{"compound": "Ba4BiSb", "space_group": "I4mm", "system": "biaxially strained by -1.6% in the (001) plane", "method": "PBE", "lattice strain Δd/d_0 of the (001) planes [%]": 0.755}
{"compound": "ordered PbHf0.5Ti0.5O3", "space_group": "I4/m", "system": "biaxially strained by -1.5% in the (001) plane", "method": "PBE", "lattice strain Δd/d_0 of the (001) planes [%]": 1.256}
{"compound": "Fe2Co3Pt3", "space_group": "P-4m2", "system": "-1.6% biaxial strain in the (001) plane", "method": "PBE", "lattice strain Δd/d_0 of the (001) planes [%]": 1.806}
{"compound": "half-Heusler YbNiSb", "system": "biaxially strained by +2.4% in the (001) plane", "method": "PBEsol", "remark": "doubtful", "lattice strain Δd/d_0 of the (001) planes [%]": -0.881}
{"compound": "ordered Zr0.5Ti0.5O2", "space_group": "I-4m2", "system": "biaxially strained by -1% in the (001) plane", "method": "PBEsol", "lattice strain Δd/d_0 of the (001) planes [%]": 1.406}
{"compound": "La2Sb", "space_group": "I4/mmm", "system": "biaxially strained by +0.8% in the (001) plane", "method": "PBEsol", "lattice strain Δd/d_0 of the (001) planes [%]": -0.498}
{"compound": "PbSnO2", "space_group": "P4/nmm", "system": "+1.6% biaxial strain in the (001) plane", "method": "PBE+D3(BJ)", "lattice strain Δd/d_0 of the (001) planes [%]": -1.763}
{"compound": "Hf4CN", "space_group": "I-4m2", "system": "biaxially strained by -1.5% in the (001) plane", "method": "PBEsol", "lattice strain Δd/d_0 of the (001) planes [%]": 0.991}